Simulation summary

When the dissociation of adsorbed HI into adsorbed H and I on the Si-terminated NbSi2(10-12) surface precovered with 7.8 F per nm² (cell cross-section 1.53 nm^2) is calculated with r2SCAN+rVV10//rev-vdW-DF2 (remark: the same calculation in rev-vdW-DF2 missed its lab check on clean surfaces' barriers; the layer has a lower arrangement that the search missed; the barrier may be too high, as the path starts above the reactants' lowest state; the surface itself rearranges; counts from the reactant's rearranged layer; the top may be too high, as its layer is in a higher form than the reactant's), the transition-state energy relative to that on the clean surface, both referenced to the gas phase is 0.74 eV.

When a free-standing (001) film of 4 cation layers cut from θ (C2/m) Al2O3 (indexed on a 11.8 × 2.9 × 5.6 Å cell, bare) is calculated with r2SCAN+rVV10 (remark: not checked against measurements; it may have no barrier to the lower form; only metastable), the average bond length of 2-fold coordinated O at the surface with the lower vacuum level is 1.76 angstrom, the average Bader charge of O bonded to 2 cations at the surface with the lower vacuum level is -1.64 e, the average bond length of 3-fold coordinated O at the surface with the lower vacuum level is 1.90 angstrom and the average Bader charge of O bonded to 3 cations at the surface with the lower vacuum level is -1.65 e.